Formula & Case & Theory & Length of the newly formed Zr–F bond in the product [Å] \\
\hline
hydroxylated monoclinic ZrO$_2$(001) slab with 7.5 bridging OH per square nanometre & etch step *Zr + *OH + HF(g) + HF(g) → *Zr-F + HF(g) + H2O(g) (HF turning OH into H2O, with a second HF as the proton's relay), in-plane cell area of 1.07 nm² & r2SCAN+rVV10 & 1.98 \\